Calculated properties

Task: estimate the PBE+D3(BJ) result for a 2D sheet of monoclinic Mo1 S2 Te2 W1 (Pm, No. 6) (1-layer slab) (remark: doubtful).
Answer: electron affinity 4.8 eV

Task: estimate the MACE-MPA-0 (machine-learned potential) result for monoclinic Ge2 Hf1 O8 Sn1 (P2/m, No. 10).
Answer: shear modulus (Hill average) 104.0 GPa, Young's modulus (Hill average) 264.6 GPa, highest zone-centre vibration of the computed cell 749.4 cm⁻¹ and energy of mixing from HfSn3O8 and HfGe3O8 in the P2/m structure 24.49 meV/atom

Task: estimate the PET-OMat-S+D3(BJ) (machine-learned potential) result for monoclinic Ag1 Br4 Ga1 (C2/m, No. 12).
Answer: lowest optical phonon at the zone centre (negative if imaginary) 41.47 cm⁻¹

Q: What does r²SCAN give for tetragonal Ga2 Mg1 Sc2 (P4/mbm, No. 127)?
A: The formation energy is -0.6 eV per atom.